Calculated properties

Task: estimate the r2SCAN, against HSE06's band edges result for Ag on the Be site in wurtzite beryllium sulphide.
Answer: E$_{A}$ − E$_{V}$ for Ag 1.27 eV and depth of the deepest CTL from the closest band edge 1.27 eV